Computed values

According to HSE06-D3(BJ) on r2SCAN+rVV10 geometries, a bilayer of GaSe-type In2SeTe (Se-In-In-Te from the bottom) on GaSe-type In2SeTe (Te-In-In-Se from the bottom) midway between AbbA BccB and AbbA CaaC stacking (sites lettered from the bottom, anions in capitals) (remark: not checked against measurements; sensitive to the layer spacing, which this method didn't relax) has a total energy minus that of the AbbA BccB stacking sequence of 37.36 meV per unit cell.
At the HSE06 ΔSCF on r2SCAN+rVV10 geometries level, a Si atom (in H7NSi3; bonded to 2 H and N, and to N of the surface; one of 2 alike) of reacted trisilylamine (split into H7NSi3 (on N) and 2 × H (on Al)) on bare AlN(10-10) (coverage 1.08 per nm²) (remark: its lab check passed, but had no case like this; other products may be lower) shows an EB(Si 2p3/2) (adsorbate-free surface E_vac = 0, calibrated to one experimental line) of 106.61 eV.